Crystal; Case; Theory; Effective coordination number of P; Mean bond length of P [Å]; Effective coordination number of O; Mean bond length of O [Å]
monoclinic Hf0.5Zr0.5O2, space group P21/c, with Sc on 6.25% and P on 6.25% of cation sites; stress-free, one quasi-random Hf14Zr14Sc2P2O64 cell; r2SCAN+rVV10; 4.0; 1.554; 3.0; 2.049